Simulation summary

r²SCAN run on LaPt₂Ge [Pnma], (100) face, 11.4 Å film finished: surface energy = 1.40 J/m²
r²SCAN run on Tl₃ClBr₂ [Immm], (010) face, 13.0 Å film finished: surface energy = 0.08 J/m²
GGA-PBEsol run on Ru₄NiSi₅ [C2/m], (100) face, 17.6 Å film finished: surface energy = 1.81 J/m²
HSE run on Ca₃W₂N₆ [I4/mmm], (101) face, 7.6 Å film (remark: doubtful: it includes the strain energy of another functional's geometry) finished: surface energy = 0.94 J/m²
r²SCAN run on NiNbO₄ [C2/m], (001) face, 6.1 Å film finished: surface energy = 0.68 J/m²
BEEF-vdW run on ordered In₀.₅Ga₀.₅N [Pmc2₁], (010) face, 11.6 Å film (remark: doubtful: it includes the strain energy of another functional's geometry) finished: surface energy = 1.45 J/m²
GGA-PBEsol run on BaMg2Sn2 [P4/nmm], (100) surface, 7.3 Å film finished: surface energy = 0.76 J/m²
HSE run on Pt₈Ge [I4/mmm], (110) face, 11.7 Å film (remark: doubtful: it includes the strain energy of another functional's geometry) finished: surface energy = 1.96 J/m²
rigid-ion Morse (force field) run on barium zirconium oxide (BaZrO₃) [R3̄c], (112̄0) face, 5.9 Å film (remark: doubtful) finished: surface energy = 1.93 J/m²
HSE run on CaPtGeSi₂ [I4mm], (100) face, 12.8 Å film (remark: doubtful: it includes the strain energy of another functional's geometry) finished: surface energy = 0.92 J/m²
optB88-vdW run on MgHfZn [P4/nmm], (100) face, 4.8 Å film (remark: doubtful: it includes the strain energy of another functional's geometry) finished: surface energy = 1.39 J/m²
PET-OMat-S (machine-learned potential) run on TaCu₅ [P4/mmm], (110) face, 5.7 Å film finished: surface energy = 1.77 J/m²
GGA-PBEsol run on MoNi2Zn [P4/mmm], (110) surface, 11.1 Å film finished: surface energy = 2.48 J/m²
LDA run on Mg₃La₃Pt₂Pd [P6̄2m], (101̄0) face, 19.8 Å film (remark: doubtful: it includes the strain energy of another functional's geometry) finished: surface energy = 1.16 J/m²
PET-MAD-S 1.6 (machine-learned potential) run on ordered AgTe₀.₅S₀.₅ [Cmc2₁], (110) face, 4.1 Å film finished: surface energy = 0.24 J/m²
LDA run on CoPtNiAl [R3m], (112̄0) face, 8.1 Å film (remark: doubtful: it includes the strain energy of another functional's geometry) finished: surface energy = 1.97 J/m²
GGA-PBEsol run on ordered InAs₀.₅Sb₀.₅ [P4/nmm], (100) face, 11.3 Å film finished: surface energy = 0.40 J/m²
HSE run on CdNiF₄ [Cmmm], (010) face, 10.4 Å film finished: surface energy = 0.47 J/m²
r2SCAN+SOC run on Au8Sn [I4/mmm], (001) surface, 8.2 Å film (remark: doubtful: it includes the strain energy of another functional's geometry) finished: surface energy = 0.95 J/m²
PET-OMat-S (machine-learned potential) run on ordered Rb₀.₅K₁.₅NaAs [P3m1], (112̄0) face, 8.0 Å film finished: surface energy = 0.26 J/m²
PBEsol+U run on Li₃UO₄ [I4/mmm], (100) face, 11.1 Å film finished: surface energy = 0.73 J/m²
r²SCAN run on Y₂CF₂ [P3̄m1], (112̄0) face, 7.3 Å film finished: surface energy = 1.53 J/m²
GGA-PBEsol run on MoCS [Cmc2₁], (010) face, 10.1 Å film finished: surface energy = -0.04 J/m²
GGA-PBEsol run on FeB [Pnma], (001) surface, 7.9 Å film finished: surface energy = 3.35 J/m²